DFT results

- Ge (Fd-3m), ordered alloy with selenium at a site fraction x = 1/16 on the germanium sublattice, Ge15Se (F-43m), uncharged cell, stretched in the [111] direction with all other strains free to relax: DFT (r2SCAN) (remark: on a k-mesh that may miss the band edges) computed Eg at a tensile strain of 12.5% (highest filled to lowest empty state, 0 if the impurity supplies carriers) 0.00 eV, computed Eg at a tensile strain of 15% (highest filled to lowest empty state, 0 if the impurity supplies carriers) 0.00 eV, computed Eg at a tensile strain of 16.2% (highest filled to lowest empty state, 0 if the impurity supplies carriers) 0.00 eV, computed Eg at a tensile strain of 17.5% (highest filled to lowest empty state, 0 if the impurity supplies carriers) 0.00 eV, computed Eg at a tensile strain of 20% (highest filled to lowest empty state, 0 if the impurity supplies carriers) 0.00 eV, computed Eg at a tensile strain of 22.5% (highest filled to lowest empty state, 0 if the impurity supplies carriers) 0.00 eV